dried amorphous SiO2, with strained, exposed Si and 1.4 free OH per nm², SiHCl3 adsorbed, 1.45 nm² cell, gas at 10 Pa | transition-state theory on rev-vdW-DF2//r2SCAN+rVV10 (remark: not checked against measurements; one patch of a glass that a learned potential made; the slab has a lower form) | log10 of the equilibrium fractional coverage by the intact molecule, ignoring reactions (250 °C) -7.9